Simulation summary

1. La2Pt2In (space group P4/mbm): r²SCAN plasma frequency 3.79 eV, root-mean-square Fermi velocity 4.55 ×10⁵ m/s, resistivity–mean free path product (ρλ) 16.9 ×10⁻¹⁶ Ω m², minimum plasma frequency 3.63 eV, maximum plasma energy ħω_p 4.09 eV, resistivity scaling figure of merit ρλ for the best axis 16.0 ×10⁻¹⁶ Ω m²
2. Ag2ICl2 (space group Immm, #71): r2SCAN+rVV10 plasma frequency 2.68 eV, root-mean-square Fermi velocity 4.32 ×10⁵ m/s, resistivity–mean free path product (ρλ) 31.6 ×10⁻¹⁶ Ω m², minimum plasma frequency 0.73 eV, maximum plasma energy ħω_p 4.51 eV, resistivity scaling figure of merit ρλ for the best axis 11.4 ×10⁻¹⁶ Ω m²
3. Y2AuAl2 (space group P4/mbm): r²SCAN plasma frequency 2.85 eV, root-mean-square Fermi velocity 3.20 ×10⁵ m/s, resistivity–mean free path product (ρλ) 20.5 ×10⁻¹⁶ Ω m², minimum plasma frequency 2.77 eV, maximum plasma energy ħω_p 3.01 eV, resistivity scaling figure of merit ρλ for the best axis 17.2 ×10⁻¹⁶ Ω m²
4. CuCo3Ti4 (space group Pmmm, #47): r²SCAN plasma frequency 3.95 eV, root-mean-square Fermi velocity 3.86 ×10⁵ m/s, resistivity–mean free path product (ρλ) 13.2 ×10⁻¹⁶ Ω m², minimum plasma frequency 3.74 eV, maximum plasma energy ħω_p 4.22 eV, resistivity scaling figure of merit ρλ for the best axis 11.0 ×10⁻¹⁶ Ω m²
5. Sn3In (space group Immm, #71): r²SCAN plasma frequency 8.60 eV, root-mean-square Fermi velocity 13.3 ×10⁵ m/s, resistivity–mean free path product (ρλ) 9.26 ×10⁻¹⁶ Ω m², minimum plasma frequency 8.10 eV, maximum plasma energy ħω_p 8.86 eV, resistivity scaling figure of merit ρλ for the best axis 8.80 ×10⁻¹⁶ Ω m²
6. Zn9Pd2Y (space group I4_1/amd, #141): r²SCAN plasma frequency 3.55 eV, root-mean-square Fermi velocity 4.14 ×10⁵ m/s, resistivity–mean free path product (ρλ) 17.8 ×10⁻¹⁶ Ω m², minimum plasma frequency 3.31 eV, maximum plasma energy ħω_p 3.67 eV, resistivity scaling figure of merit ρλ for the best axis 17.2 ×10⁻¹⁶ Ω m²
7. Pd6Sr2GeSb (space group C2/m, #12): r²SCAN plasma frequency 3.03 eV, root-mean-square Fermi velocity 4.40 ×10⁵ m/s, resistivity–mean free path product (ρλ) 25.2 ×10⁻¹⁶ Ω m², minimum plasma frequency 2.45 eV, maximum plasma energy ħω_p 3.35 eV, resistivity scaling figure of merit ρλ for the best axis 20.1 ×10⁻¹⁶ Ω m²
8. CoSc3 (space group Cmcm, #63): r²SCAN plasma frequency 1.72 eV, root-mean-square Fermi velocity 1.78 ×10⁵ m/s, resistivity–mean free path product (ρλ) 33.4 ×10⁻¹⁶ Ω m², minimum plasma frequency 1.39 eV, maximum plasma energy ħω_p 1.99 eV, resistivity scaling figure of merit ρλ for the best axis 26.6 ×10⁻¹⁶ Ω m²
9. IrRuRh2Se8 (space group P2/m, #10): r²SCAN plasma frequency 3.14 eV, root-mean-square Fermi velocity 3.26 ×10⁵ m/s, resistivity–mean free path product (ρλ) 17.5 ×10⁻¹⁶ Ω m², minimum plasma frequency 2.98 eV, maximum plasma energy ħω_p 3.29 eV, resistivity scaling figure of merit ρλ for the best axis 15.2 ×10⁻¹⁶ Ω m²
10. IrY2Ge2 (space group P4/mbm, #127): r²SCAN plasma frequency 3.25 eV, root-mean-square Fermi velocity 4.18 ×10⁵ m/s, resistivity–mean free path product (ρλ) 20.2 ×10⁻¹⁶ Ω m², minimum plasma frequency 3.16 eV, maximum plasma energy ħω_p 3.41 eV, resistivity scaling figure of merit ρλ for the best axis 17.7 ×10⁻¹⁶ Ω m²
11. Sn2In2Y (space group Cmcm, #63): r²SCAN plasma frequency 5.52 eV, root-mean-square Fermi velocity 8.18 ×10⁵ m/s, resistivity–mean free path product (ρλ) 14.1 ×10⁻¹⁶ Ω m², minimum plasma frequency 4.14 eV, maximum plasma energy ħω_p 6.22 eV, resistivity scaling figure of merit ρλ for the best axis 11.6 ×10⁻¹⁶ Ω m²
12. Ni3Zn3Ge (space group R-3m): r²SCAN plasma frequency 5.24 eV, root-mean-square Fermi velocity 5.55 ×10⁵ m/s, resistivity–mean free path product (ρλ) 10.6 ×10⁻¹⁶ Ω m², minimum plasma frequency 5.21 eV, maximum plasma energy ħω_p 5.31 eV, resistivity scaling figure of merit ρλ for the best axis 10.3 ×10⁻¹⁶ Ω m²
13. IrCl4F6 (space group P2_1/c, #14): r2SCAN+rVV10 plasma frequency 0.24 eV, root-mean-square Fermi velocity 0.55 ×10⁵ m/s, resistivity–mean free path product (ρλ) 525 ×10⁻¹⁶ Ω m², minimum plasma frequency 0.21 eV, maximum plasma energy ħω_p 0.28 eV, resistivity scaling figure of merit ρλ for the best axis 381 ×10⁻¹⁶ Ω m²
14. Pt2Fe (space group Cmcm, #63): r²SCAN plasma frequency 4.80 eV, root-mean-square Fermi velocity 4.47 ×10⁵ m/s, resistivity–mean free path product (ρλ) 11.7 ×10⁻¹⁶ Ω m², minimum plasma frequency 4.53 eV, maximum plasma energy ħω_p 4.94 eV, resistivity scaling figure of merit ρλ for the best axis 10.3 ×10⁻¹⁶ Ω m²
15. Ni3CaB2 (space group P6_422, #181): r²SCAN plasma frequency 1.82 eV, root-mean-square Fermi velocity 2.20 ×10⁵ m/s, resistivity–mean free path product (ρλ) 35.2 ×10⁻¹⁶ Ω m², minimum plasma frequency 1.64 eV, maximum plasma energy ħω_p 1.90 eV, resistivity scaling figure of merit ρλ for the best axis 29.7 ×10⁻¹⁶ Ω m²
16. Dy5S7 (space group C2/m): r²SCAN plasma frequency 2.21 eV, root-mean-square Fermi velocity 6.20 ×10⁵ m/s, resistivity–mean free path product (ρλ) 63.9 ×10⁻¹⁶ Ω m², minimum plasma frequency 0.97 eV, maximum plasma energy ħω_p 3.36 eV, resistivity scaling figure of merit ρλ for the best axis 28.4 ×10⁻¹⁶ Ω m²
17. Sn2Au3Ge (space group Cmc2_1, #36): r²SCAN plasma frequency 4.62 eV, root-mean-square Fermi velocity 6.70 ×10⁵ m/s, resistivity–mean free path product (ρλ) 17.3 ×10⁻¹⁶ Ω m², minimum plasma frequency 4.13 eV, maximum plasma energy ħω_p 5.42 eV, resistivity scaling figure of merit ρλ for the best axis 14.3 ×10⁻¹⁶ Ω m²
18. In3La (space group Pm-3m, #221): r²SCAN plasma frequency 5.81 eV, root-mean-square Fermi velocity 7.94 ×10⁵ m/s, resistivity–mean free path product (ρλ) 12.6 ×10⁻¹⁶ Ω m²
19. BiGa (space group P2_1/m, #11): r2SCAN+rVV10 plasma frequency 8.48 eV, root-mean-square Fermi velocity 13.2 ×10⁵ m/s, resistivity–mean free path product (ρλ) 9.59 ×10⁻¹⁶ Ω m², minimum plasma frequency 4.87 eV, maximum plasma energy ħω_p 9.83 eV, resistivity scaling figure of merit ρλ for the best axis 6.99 ×10⁻¹⁶ Ω m²
20. Rh2LaSbP (space group P4/nmm, #129): r²SCAN plasma frequency 3.21 eV, root-mean-square Fermi velocity 4.24 ×10⁵ m/s, resistivity–mean free path product (ρλ) 21.7 ×10⁻¹⁶ Ω m², minimum plasma frequency 2.02 eV, maximum plasma energy ħω_p 3.67 eV, resistivity scaling figure of merit ρλ for the best axis 17.1 ×10⁻¹⁶ Ω m²
21. RhRuTiMg (space group F-43m, #216): r²SCAN plasma frequency 5.64 eV, root-mean-square Fermi velocity 5.32 ×10⁵ m/s, resistivity–mean free path product (ρλ) 8.83 ×10⁻¹⁶ Ω m²
22. AlFeW (space group I4mm, #107): r²SCAN plasma frequency 4.04 eV, root-mean-square Fermi velocity 4.41 ×10⁵ m/s, resistivity–mean free path product (ρλ) 13.6 ×10⁻¹⁶ Ω m², minimum plasma frequency 3.14 eV, maximum plasma energy ħω_p 4.43 eV, resistivity scaling figure of merit ρλ for the best axis 11.1 ×10⁻¹⁶ Ω m²
23. FeMnLaC2 (space group I-4m2, #119): r²SCAN plasma frequency 3.65 eV, root-mean-square Fermi velocity 4.11 ×10⁵ m/s, resistivity–mean free path product (ρλ) 16.4 ×10⁻¹⁶ Ω m², minimum plasma frequency 2.67 eV, maximum plasma energy ħω_p 4.05 eV, resistivity scaling figure of merit ρλ for the best axis 13.4 ×10⁻¹⁶ Ω m²
24. Ga5Pd5Ca2 (space group Pmmm, #47): r²SCAN plasma frequency 4.69 eV, root-mean-square Fermi velocity 6.37 ×10⁵ m/s, resistivity–mean free path product (ρλ) 15.7 ×10⁻¹⁶ Ω m², minimum plasma frequency 4.09 eV, maximum plasma energy ħω_p 5.41 eV, resistivity scaling figure of merit ρλ for the best axis 12.9 ×10⁻¹⁶ Ω m²